Calculated properties

1. ScIn3GaN5 in R3m, -2.25% biaxial strain in the (0001) plane, other dimensions held: r²SCAN (remark: without LO-TO splitting) ω_max(Γ) 725 cm⁻¹
2. V2Al3Zn3 in C222: PBEsol (remark: doubtful: the cell and its end members may not have kept one structure) E_mix (ref. VAl3 and VZn3, both I4/mmm) -2.888 meV per atom
3. AuAl in P4/nmm: WC atomic volume 16.8 Å³/atom
4. ordered In0.2Ga0.8P in I-4: r²SCAN (remark: doubtful) conduction-band effective mass 0.33 m₀
5. Mg2Hg2Se3Te in R3m, +2% biaxial strain in the (11-20) plane: r²SCAN (remark: without LO-TO splitting) ω_max(Γ) 303 cm⁻¹
6. KNa3C4N4 in Fmm2: PBEsol (remark: doubtful: the cell and its end members may not have kept one structure) E_mix (ref. NaCN and KCN, both Pmmn) 7.423 meV per atom
7. LaTeF in P4/nmm: HSE06 calculated smallest direct gap 1.343 eV
8. In2GaF5 in I4mm, uniaxially strained by +2% along [110], zero transverse strain: HSE06 calculated smallest direct gap 3.531 eV
9. YPt2Ag3 in Imm2: MACE-MPA-0 (machine-learned potential) (remark: without LO-TO splitting) ω_max(Γ) 253 cm⁻¹
10. Pb3SnS4 in R-3m, under 6 GPa pressure: SCAN calculated VBM–CBM gap 0.00 eV
11. MgSbSe2Br in C2/m: HSE06 calculated smallest direct gap 2.322 eV
12. MoPd6Al in P4/mmm: r²SCAN+rVV10 magnetic moment per atom 0.15 μ_B/atom
13. TiSn2O6 in P-31m: LDA (remark: without LO-TO splitting) ω_max(Γ) 723 cm⁻¹
14. cubic BZO, -2% uniaxial deformation along [001]: r²SCAN strain energy 5.638 meV per atom, uniaxial stress σ (positive in tension) -6.245 GPa
15. In2Al2P3As in R3m, +3% equibiaxial strain in (0001): HSE06 ε⊥ (normal to the (0001) plane) -1.535 %
16. Al3NP2 in P63mc, under 2.5 GPa pressure: r²SCAN calculated VBM–CBM gap 0.63 eV